First-principles data

[r²SCAN] TiRuRhIn (space group F-43m): DOS within ~0.4 eV of EF = 0.233 states/eV per atom
[PBEsol] Fe4B3 (space group C2/c, #15): volume = 8.3 A^3/atom
[HSE06@PBE] HfZrO4 (space group I41/a): calculated largest gap near EF = 6.298 eV, calculated gap between the highest occupied and lowest unoccupied levels = 6.298 eV
[MACE-MPA-0 (machine-learned potential)] MoPAs (space group Cmc21): Hill-averaged shear modulus GH = 91.66 GPa, Young's modulus E in the Hill approximation = 228.9 GPa, Poisson's ratio (Hill) = 0.249, longitudinal wave speed cL in a polycrystal = 6.177 km/s, polycrystalline transverse sound velocity = 3.572 km/s, Debye temperature from elastic constants = 472.9 K
[HSE06] Y4Sb3Bi (space group Pm-3m), As substituting for Bi, 1 in 4 (remark: doubtful: it includes the strain energy of another functional's geometry): substitution energy E_sub = -1.19 eV
[PBEsol] CsF2, film with its surfaces parallel to the (001) planes, thickness ≈ 11 Å, Cl substituted for the outermost F: average nearest-neighbor distance = 2.414 Å, thickness d from the bottommost to the topmost atom = 11.99 Å
[HSE12s] CaMn2NP, film with its surfaces parallel to the (100) planes, thickness t ≈ 7 Å (ordered-cell indices), Zn substitution at the outermost Mn sites: maximum local spin moment = 3.281 μ_B
[r²SCAN] Zr5Pb3 (space group P63/mcm, #193), neutral missing Pb atom, in the lead-rich limit, using a cell of 32 atoms: defect formation energy = 3.39 eV
[PBEsol] RhNbO4 (space group I41md), (110) surface, 11.9 Å film: surface energy σ = 1.28 J m⁻²
[MS0] Pd6Ge2Sb(10-10) surface (space group P-62m, #189), 18.5 Å thick layer: DOS within ~0.2 eV of EF = 0.216 states/eV per atom
[PBEsol] ZrVCu2Ge4 (space group P4mm, #99), Ge-site In (next to 4 Cu and 4 V), 1/16 substitution: DOS within ~0.4 eV of EF = 0.370 states/eV per atom
[PBEsol] Hf2Ti2Cr3N7 (space group R3m), C substituting for N (site 6 of 7), 14.3% C: DOS within ~0.4 eV of EF = 0.344 states/eV per atom, spin polarisation of the electronic states near the Fermi level = -6.07 %, net spin magnetic moment per cell = 5.993 μ_B, maximum local spin moment = 1.984 μ_B
[PBEsol] NiZn2Al6 (space group P31m), neutral Ni-on-Al antisite (4-fold site), 27-atom cell: DOS within ~0.4 eV of EF = 0.378 states/eV per atom
[LDA] Co2Sb3(10-11) surface (space group R-3c, #167), 7.9 Å thick layer: DOS within ~0.2 eV of EF = 0.938 states/eV per atom
[r²SCAN] ordered GaAs0.5Sb0.5 (space group Pmn21, #31), Ga-site Fe (next to 1 As and 3 Sb), 1/16 substitution: lattice parameter along the a axis = 4.150 Å, lattice constant b = 8.364 Å, c = 5.899 Å, average distance from the dopant site to its 4 nearest neighbors = 2.551 Å, volumetric strain based on volume per atom = -0.236 %
[PBEsol] MgLa2VO6 (space group R-3, #148), neutral Mg-on-La antisite, supercell size: 30 atoms, reference: pure elements: defect formation energy = 3.14 eV
[DD-RSH-CAM] Li4SrBi2 (space group R-3m), neutral Bi vacancy, 49-atom cell (remark: doubtful): net spin magnetic moment per cell = 1 μ_B
[r2SCAN+SOC] MgMo4Ir5 (space group P4/mmm, #123), neutral missing Ir atom (site 3 of 3), supercell of 40 atoms: DOS within ~0.4 eV of EF = 0.647 states/eV per atom
[LDA] InGa5Se2S4 (space group Cm, #8), atomically thin sheet, 1-layer (remark: doubtful): valence band maximum below the vacuum level = 6.31 eV
[PBEsol] Ba2MgAs2(100) surface (space group Cmc21, #36), 6.8 Å thick layer: work function φ = 3.18 eV
[r²SCAN] ordered Sc0.625Al0.375N (space group P2/m, #10), Al-site Hg (site 1 of 2), 1/6 substitution (remark: doubtful: the moment doesn't fit the electron count, so bands are partly filled on this k-mesh): net spin magnetic moment per cell = 0.875 μ_B, maximum local spin moment = 0.177 μ_B
[PBEsol] Ca5RhPd4 (space group P4/mmm, #123): DOS within ~0.2 eV of EF = 0.379 states/eV per atom, Hill-averaged shear modulus GH = 27.60 GPa, Young's modulus E in the Hill approximation = 72.82 GPa, elastic tensor component C11 = 100.5 GPa, elastic tensor component C12 = 52.95 GPa, elastic tensor component C13 = 52.73 GPa
[PBEsol] PtPd6Ag2 (space group C2/m, #12): lowest zone-center optical phonon frequency (negative if imaginary) = 74.09 cm^-1
[r²SCAN] LiPd2 (space group Fd-3m), neutral Pd-on-Li antisite, 24-atom cell, Li-rich (remark: doubtful): defect formation energy = 1.80 eV
[PBEsol] α′-aluminum hydride, Al-site Zn (site 1 of 2), 1/18 substitution: substitution energy E_sub = 2.66 eV
[r²SCAN] Ni3CuAl4 (space group Im-3m, #229), neutral interstitial O, supercell of 32 atoms: maximum host-atom displacement = 0.258 Å
[r²SCAN] Ca2LaGa6(10-10) surface (space group P6/mmm, #191), 6.4 Å thick layer: work function φ = 3.92 eV
[MACE-MPA-0 (machine-learned potential)] Mg3PtGa3Ge2 (space group P-62m, #189): E_f = -0.36 eV/atom
[rVV10] CuAs2Se (space group P3m1, #156), atomically thin sheet, 1-layer: calculated bandgap = 0.00 eV
[BEEF-vdW] Sc5CoAg4 (space group P4/mmm), (110) surface, 4.6 Å film: DOS within ~0.2 eV of EF = 1.113 states/eV per atom, maximum local spin moment = 0.002 μ_B
[r²SCAN] MoNbAs3 (space group C2/m): calculated bandgap = 0.00 eV
[EAM (force field)] TaMo5Pt10 (space group Immm, #71): volume = 15.6 A^3/atom